Computed values

- (001) Mo₂V₇ surface (No. 12), film thickness 8.5 Å: HSE06 (remark: doubtful: it includes the strain energy of another functional's geometry) surface energy γ 2.90 J m⁻²
- Hg₂Se₄TeZn₃ (No. 160), neutral Zn vacancy (next to 4 Se), supercell size: 40 atoms: r²SCAN mean outward NN displacement Δr around the defect -0.046 Å, max. displacement of host atoms 0.158 Å
- orthorhombic palladium disulfide, isolated sheet, 2-layer: r²SCAN electron affinity χ 4.47 eV
- D024 Pt₃Ti: r2SCAN+SOC DOS within ~0.4 eV of EF 0.498 states/eV per atom
- Ca₃InN₃ (No. 176), neutral In vacancy, supercell size: 28 atoms: r²SCAN mean outward NN displacement Δr around the defect 0.209 Å, max. displacement of host atoms 0.307 Å
- rhombohedral bismuth selenide: MGGAC calculated widest band gap in the vicinity of the Fermi level 1.038 eV, calculated ε(lowest unoccupied) − ε(highest occupied) 1.038 eV [expt.: band gap = 0.27 eV (tetradymite, 298 K)]
- hexagonal niobium diboride, neutral B vacancy, Nb-rich case, periodic cell with 24 atoms: r²SCAN formation energy -0.80 eV
- CaGePt (No. 157), Sn substituting for Ge, site fraction 1/9: r²SCAN substitutional energy -0.15 eV